Simulation summary

r2SCAN+rVV10 gives coherently strained Mo on Mg(0001) (3 monolayers) a work function Φ of 4.61 eV, a d_min(first layer–Mg_sub) of 2.91 Å, a top-layer spin magnetic moment per atom (Hirshfeld, absolute value) of 0.00 μB and a d-band center of the top layer relative to the Fermi level of 0.06 eV.
rev-vdW-DF2 gives an adlayer of CHC on Pt(111) (1.29 nm² cell) (remark: the surface itself rearranges; at best metastable in rev-vdW-DF2; may be far too high, as forms that rebuild the surface were set aside) a work function at a coverage of 7.0 per nm² of 4.20 eV, an average Bader charge per adsorbate at a coverage of 7.0 nm⁻² of -0.30 e, a work function at a coverage of 7.8 per nm² of 4.19 eV and an average Bader charge per adsorbate at a coverage of 7.8 nm⁻² of -0.27 e.
RPBE//r2SCAN+rVV10 gives Br adsorbed on clean Cu(111), coverage 6.1 nm⁻² (0.66 nm² cell) (remark: r2SCAN+rVV10 missed its lab check on level shifts) a work function Φ of 4.86 eV and a work function change relative to the unmodified surface of 0.19 eV.
RPBE on rescaled r2SCAN geometries gives a freestanding 1.29 nm thick membrane with (100) surface orientation, made of nickel monoaluminide (NiAl) (space group #221) (9 atomic layers, both faces Al-terminated, with 6.1 O atoms/nm² adsorbed in an ordered layer on the top face) (remark: this method missed its lab check on elements' work functions) an average work function of the top and bottom surfaces of 4.59 eV.
r2SCAN+rVV10 predicts that pseudomorphic Ru on bare θ-TaN(0001), ending in Ta (2 monolayers) (remark: the slab's magnetism may be an artefact) has a work function Φ of 4.55 eV, a d_min(first layer–Ta_sub) of 2.79 Å, a net Bader charge per atom of the first layer of -0.33 e, a top-layer spin magnetic moment per atom (Hirshfeld, absolute value) of 0.00 μB and a d-band center of the top layer relative to the Fermi level of -1.36 eV.
RPBE on rescaled r2SCAN geometries predicts that a freestanding 0.72 nm thick membrane with (110) surface orientation, made of scandium trialuminide (Al3Sc) (space group #221) (5 atomic layers, both faces Al-terminated, with 4.2 N atoms/nm² adsorbed in an ordered layer on the top face) (remark: this method missed its lab check on elements' work functions) has an average work function of the top and bottom surfaces of 4.10 eV.
rev-vdW-DF2 gives an adlayer of Cp on Ni(111) (0.85 nm² cell) a work function at a coverage of 1.2 per nm² of 4.31 eV, an average Bader charge per adsorbate at a coverage of 1.2 nm⁻² of -0.28 e, a work function at a coverage of 2.4 per nm² of 3.81 eV, an average Bader charge per adsorbate at a coverage of 2.4 nm⁻² of -0.39 e, a work function at a coverage of 3.5 per nm² of 3.58 eV and an average Bader charge per adsorbate at a coverage of 3.5 nm⁻² of -0.47 e.
rev-vdW-DF2 predicts that I adlayer on δ-Ni2Si (100) with Ni termination, indexed with b < a < c (1.05 nm² cell) has a work function at a coverage of 3.8 per nm² of 5.10 eV, an average Bader charge per adsorbate at a coverage of 3.8 nm⁻² of -0.22 e, a work function at a coverage of 4.8 per nm² of 5.03 eV, an average Bader charge per adsorbate at a coverage of 4.8 nm⁻² of -0.22 e, a work function at a coverage of 5.7 per nm² of 5.16 eV and an average Bader charge per adsorbate at a coverage of 5.7 nm⁻² of -0.22 e.
r2SCAN+rVV10 predicts that pseudomorphic Au on bare WC(0001), ending in W (2 monolayers) has a work function Φ of 4.93 eV, a d_min(first layer–W_sub) of 2.79 Å, a net Bader charge per atom of the first layer of -0.32 e, a top-layer spin magnetic moment per atom (Hirshfeld, absolute value) of 0.00 μB and a d-band center of the top layer relative to the Fermi level of -3.89 eV.
rev-vdW-DF2 gives N(CH3)2 adlayer on the Si-terminated TaSi2 (10-12) facet (1.53 nm² cell) (remark: the surface itself rearranges; a forced packing, past saturation; may be far too high, as forms that rebuild the surface were set aside) a work function at a coverage of 7.9 per nm² of 2.95 eV and an average Bader charge per adsorbate at a coverage of 7.9 nm⁻² of -0.81 e.
RPBE on rescaled r2SCAN geometries predicts that a freestanding 0.92-nm-diameter nanowire oriented along the [111] direction of iridium (Ir) (space group #225) (31 atoms per repeat) (remark: this method missed its lab check on elements' work functions) has a work function of 4.97 eV.
rev-vdW-DF2 predicts that C-covered Rh(211) surface (atomic C adlayer) (1.07 nm² cell) (remark: the surface itself rearranges) has a work function at a coverage of 11.2 per nm² of 5.42 eV, an average Bader charge per adsorbate at a coverage of 11.2 nm⁻² of -0.48 e, a work function at a coverage of 13.1 per nm² of 5.50 eV and an average Bader charge per adsorbate at a coverage of 13.1 nm⁻² of -0.47 e.